Relaxed structures from a DFT study of the aqueous cleavage of the Si-N bond of Si(OSiH3)(NH2)2-NHSiH3 (a cluster model of silicon oxynitride) by HF with H3PO4; 3 further explicit waters, its parts already together

They can include metastable forms and fragments. Learned potentials proposed many of the starting structures.

The reactants' complex (1 F, 21 H, 3 N, 8 O, 1 P and 3 Si atoms, singlet), relaxed in B3LYP-D4 in a continuum of water:
37
pbc="F F F"
N 0.863 -1.35 -0.152
Si -0.717 -0.918 -0.894
N -1.573 -0.215 0.521
O -1.467 -2.255 -1.308
Si -2.174 -3.561 -2.04
N -0.495 0.193 -2.124
Si -0.959 0.174 -3.807
F -1.071 2.299 0.863
O 0.877 2.469 -0.709
P 2.297 2.166 -0.035
O 3.359 2.392 -1.057
O 2.454 3.26 1.122
O 2.241 0.789 0.616
O -0.213 -1.666 2.509
O 0.505 2.897 2.903
O 1.533 0.31 3.155
H 0.739 -1.876 0.732
H 2.311 0.131 3.704
H -1.306 -0.72 1.399
H -2.594 -0.291 0.422
H -3.482 -3.14 -2.587
H -1.285 -4.034 -3.123
H -2.35 -4.61 -1.014
H 0.024 1.036 -1.831
H 0.24 0.252 -4.675
H -1.842 1.325 -4.113
H -1.681 -1.094 -4.056
H -0.529 -2.212 3.244
H -1.362 0.834 0.681
H 0.804 2.011 3.206
H 1.756 3.179 1.843
H 0.421 -1.009 2.896
H 0.086 2.448 -0.066
H 1.444 -0.475 0.105
H -0.179 2.692 2.214
H 1.443 -1.92 -0.781
H 1.88 0.488 2.237

The products' complex (1 F, 21 H, 3 N, 8 O, 1 P and 3 Si atoms, singlet), relaxed in B3LYP-D4 in a continuum of water:
37
pbc="F F F"
N -0.482 0.565 1.302
Si 1.16 1.425 0.826
N 2.724 2.477 0.347
O 1.841 1.033 2.267
Si 2.697 -0.053 3.151
N -1.041 -0.098 -3.214
Si -0.491 1.645 -3.168
F 0.334 2.841 0.805
O -0.281 -4.019 -0.868
P -0.621 -2.599 -0.499
O -2.111 -2.282 -0.418
O 0.137 -1.557 -1.346
O -0.118 -2.335 1.052
O 1.403 0.536 -0.516
O -3.37 -2.433 1.982
O -2.897 0.281 -0.326
H -0.838 0.921 2.193
H -1.244 0.684 0.613
H 3.567 1.897 0.29
H 2.922 3.218 1.027
H 2.257 -1.433 2.824
H 4.144 0.081 2.852
H 2.458 0.225 4.586
H 0.822 -2.541 1.184
H -0.876 2.164 -1.847
H -1.212 2.32 -4.265
H 0.963 1.614 -3.395
H 2.623 2.932 -0.566
H -2.727 -2.799 2.607
H -2.058 -0.189 -3.088
H -0.361 -0.455 1.413
H -2.884 -2.401 1.118
H -3.267 0.557 -1.177
H -0.585 -0.713 -2.444
H 0.871 -0.288 -0.747
H -2.633 -0.672 -0.442
H -0.825 -0.549 -4.114

An intermediate (1 F, 21 H, 3 N, 8 O, 1 P and 3 Si atoms, singlet), relaxed in B3LYP-D4 in a continuum of water:
37
pbc="F F F"
N 2.237 1.16 -0.057
Si 0.904 -0.133 0.526
N 0.251 1.208 1.762
O 1.502 -1.282 -0.631
Si 2.769 -2.336 -0.619
N -0.392 -1.398 1.205
Si -0.963 -2.708 0.097
F 2.001 -0.639 1.716
O -1.791 1.058 -2.499
P -0.362 0.959 -2.049
O 0.473 2.214 -2.166
O 0.351 -0.232 -2.873
O -0.311 0.45 -0.561
O -2.59 0.343 1.798
O 0.185 3.717 0.14
O -3.652 0.292 -0.701
H 2.523 1.824 0.668
H -2.977 0.581 -1.373
H 0.257 2.146 1.322
H -0.733 1.045 2.019
H 2.73 -3.08 -1.9
H 4.054 -1.595 -0.524
H 2.684 -3.297 0.506
H -1.238 -0.87 1.51
H -2.166 -3.282 0.742
H -1.31 -2.13 -1.209
H 0.09 -3.736 0.006
H -0.02 -1.822 2.065
H 0.791 1.262 2.63
H 0.223 3.27 -0.741
H 0.886 -0.786 -2.254
H -3.265 0.028 2.417
H -3.025 0.355 0.905
H 3.096 0.697 -0.366
H -0.697 4.117 0.178
H 1.893 1.717 -0.857
H -4.408 0.883 -0.831

An intermediate (1 F, 21 H, 3 N, 8 O, 1 P and 3 Si atoms, singlet), relaxed in B3LYP-D4 in a continuum of water:
37
pbc="F F F"
N 0.584 -1.036 1.46
Si 0.223 0.799 0.876
N -0.178 2.588 0.193
O 1.686 0.854 0.135
Si 2.73 0.72 -1.117
N 0.001 1.294 2.507
Si -0.351 2.807 3.285
F -2.176 -2.314 1.587
O -0.145 -0.965 -2.009
P -1.506 -0.573 -1.292
O -2.271 0.311 -2.223
O -2.216 -1.826 -0.792
O -1.088 0.244 -0.001
O -1.191 -4.355 -1.141
O -0.657 2.493 -2.686
O 1.1 -2.944 -0.809
H 1.346 -1.086 2.143
H 1.903 -3.289 -1.227
H -1.091 2.955 0.484
H 0.525 3.296 0.429
H 3.985 1.412 -0.738
H 3.026 -0.705 -1.396
H 2.172 1.355 -2.335
H 0.114 0.551 3.197
H 0.676 3.837 2.978
H -1.661 3.358 2.851
H -0.379 2.553 4.744
H -1.328 -4.694 -2.038
H -0.228 2.564 -0.845
H -1.271 1.721 -2.611
H -1.644 -3.478 -1.123
H 0.396 -3.632 -0.929
H -2.204 -2.102 0.599
H -0.241 -1.475 1.886
H 0.127 2.141 -3.133
H 0.86 -1.656 0.684
H 0.372 -1.722 -1.593

An intermediate (1 F, 21 H, 3 N, 8 O, 1 P and 3 Si atoms, singlet), relaxed in B3LYP-D4 in a continuum of water:
37
pbc="F F F"
N 1.941 0.928 0.306
Si 0.503 -0.389 0.546
N -0.357 0.921 1.709
O 1.358 -1.446 -0.563
Si 2.485 -2.61 -0.285
N -0.866 -1.558 0.815
Si -1.118 -2.41 2.302
F 1.389 -0.94 1.907
O -2.241 0.211 -2.371
P -0.673 0.28 -2.271
O -0.16 1.341 -3.183
O -0.134 -1.159 -2.673
O -0.31 0.475 -0.788
O 0.089 3.854 -2.175
O 0.464 3.471 0.497
O -3.246 -0.486 -0.095
H 2.365 0.816 -0.618
H -2.7 -0.107 -1.514
H -0.203 1.893 1.398
H -1.371 0.781 1.72
H 2.815 -3.219 -1.598
H 3.723 -2.036 0.3
H 1.975 -3.672 0.617
H -0.93 -2.203 0.023
H -0.076 -3.411 2.655
H -1.209 -1.432 3.415
H -2.409 -3.145 2.218
H -2.415 -0.867 0.327
H -0.038 0.857 2.679
H 0.303 3.665 -0.463
H 0.531 -1.462 -1.982
H -0.025 2.95 -2.565
H -0.728 4.327 -2.394
H 1.619 1.908 0.364
H 0.834 4.282 0.874
H 2.691 0.81 0.992
H -3.879 -1.219 -0.126

An intermediate (1 F, 21 H, 3 N, 8 O, 1 P and 3 Si atoms, singlet), relaxed in B3LYP-D4 in a continuum of water:
37
pbc="F F F"
N 0.02 2.387 -0.567
Si -1.311 1.037 -1.008
N -1.386 0.604 0.792
O -0.113 0.245 -1.823
Si 0.055 -1.189 -2.621
N -2.376 2.21 -1.652
Si -3.96 1.929 -2.307
F -2.448 -0.213 -1.282
O 1.958 1.09 1.149
P 2.019 -0.411 1.162
O 2.737 -0.963 -0.17
O 2.975 -0.833 2.36
O 0.707 -1.151 1.225
O 0.059 2.33 2.714
O 0.814 -3.844 1.267
O 3.129 -3.449 2.662
H 0.812 1.974 -0.037
H 2.339 -3.728 2.13
H -2.307 0.239 1.054
H -0.684 -0.158 0.986
H -0.143 -2.336 -1.705
H 1.429 -1.226 -3.171
H -0.915 -1.281 -3.739
H -2.071 3.182 -1.679
H -4.473 3.251 -2.748
H -3.945 1.019 -3.48
H -4.903 1.372 -1.305
H 0.711 -2.859 1.187
H -1.139 1.354 1.462
H 0.925 -4.16 0.358
H 3.071 -1.83 2.487
H 0.018 1.946 3.602
H 0.821 1.88 2.275
H 0.415 2.79 -1.422
H 3.6 -0.554 -0.351
H -0.335 3.171 -0.009
H 3.895 -3.825 2.202

An intermediate (1 F, 21 H, 3 N, 8 O, 1 P and 3 Si atoms, singlet), relaxed in B3LYP-D4 in a continuum of water:
37
pbc="F F F"
N 1.073 -0.014 0.92
Si 0.121 -0.76 -0.614
N -0.808 -1.207 -2.274
O 1.386 -1.858 -0.961
Si 2.725 -1.919 -1.887
N -0.758 -1.972 0.329
Si -0.209 -3.57 0.619
F 0.89 0.497 -1.542
O -0.988 2.946 -0.767
P 0.319 3.625 -0.403
O 1.48 3.103 -1.382
O 0.344 5.116 -0.416
O 0.816 3.028 1.002
O -1.221 0.48 -0.302
O -1.006 2.743 2.871
O -2.429 0.489 2.075
H 1.079 1.015 0.949
H 0.654 -0.337 1.796
H -1.804 -0.975 -2.226
H -0.43 -0.726 -3.096
H 3.739 -0.921 -1.455
H 3.316 -3.275 -1.759
H 2.412 -1.675 -3.321
H -3.397 0.565 2.047
H -1.238 -4.241 1.465
H 1.079 -3.65 1.36
H -0.051 -4.405 -0.605
H -0.749 -2.211 -2.46
H -1.095 1.487 -0.529
H 1.409 2.132 -1.524
H 2.05 -0.319 0.938
H -1.699 0.437 0.572
H -1.566 1.968 2.631
H -1.619 3.492 2.926
H 0.096 2.963 1.705
H -2.25 -0.303 2.609
H -1.673 -1.747 0.711

An intermediate (1 F, 21 H, 3 N, 8 O, 1 P and 3 Si atoms, singlet), relaxed in B3LYP-D4 in a continuum of water:
37
pbc="F F F"
N 0.659 1.23 -1.636
Si -0.038 1.707 0.097
N 0.636 3.523 -0.146
O -1.51 2.186 -0.647
Si -2.917 2.839 -0.134
N -0.737 -0.108 0.31
Si -1.04 -0.72 1.978
F -0.58 2.125 1.655
O 1.848 -2.58 0.929
P 2.361 -1.999 -0.476
O 3.322 -2.932 -1.138
O 3.145 -0.693 -0.012
O 1.141 -1.578 -1.286
O 1.507 1.205 0.727
O -0.963 -3.264 -1.489
O 0.11 -4.576 0.65
H 0.901 0.22 -1.688
H -0.017 1.422 -2.38
H 0.25 4.144 0.572
H 1.655 3.584 -0.065
H -3.776 3.07 -1.323
H -3.636 1.93 0.797
H -2.703 4.14 0.553
H 1.224 -3.361 0.842
H -2.242 -0.039 2.494
H 0.15 -0.461 2.806
H -1.292 -2.173 1.865
H 0.377 3.934 -1.048
H -0.21 -2.618 -1.467
H -0.089 -0.761 -0.177
H 1.519 1.735 -1.873
H 1.607 1.343 1.679
H 0.524 -5.395 0.338
H -1.742 -2.751 -1.227
H 2.532 0.052 0.284
H -0.369 -4.209 -0.137
H -1.609 -0.172 -0.228

An intermediate (1 F, 21 H, 3 N, 8 O, 1 P and 3 Si atoms, singlet), relaxed in B3LYP-D4 in a continuum of water:
37
pbc="F F F"
N -2.038 1.177 0.923
Si -1.192 -0.606 1.113
N 0.051 0.165 2.105
O -2.595 -1.12 1.837
Si -3.106 -2.503 2.571
N -1.033 -0.707 -0.63
Si -0.897 -2.242 -1.465
F -0.42 -2.134 1.271
O 2.502 2.764 -1.29
P 1.314 2.009 -0.63
O 0.024 2.742 -0.764
O 1.254 0.593 -1.354
O 1.732 1.731 0.852
O -1.995 1.674 -2.347
O 3.65 -0.878 -1.018
O 4.769 1.603 -1.058
H -1.436 1.867 0.448
H -2.296 1.575 1.831
H 0.631 -0.503 2.615
H -0.295 0.849 2.782
H -2.233 -2.849 3.719
H -4.48 -2.25 3.066
H -3.136 -3.638 1.618
H 3.434 2.327 -1.211
H -1.864 -3.258 -0.986
H 0.475 -2.79 -1.362
H -1.184 -1.959 -2.895
H 1.07 1.08 1.362
H 3.662 -1.288 -0.139
H 0.428 0.062 -1.088
H -2.907 1.123 0.383
H -1.248 2.098 -1.866
H 5.325 1.697 -1.848
H 2.75 -0.501 -1.109
H -1.636 1.461 -3.221
H 4.491 0.649 -1.04
H -1.572 -0.023 -1.176
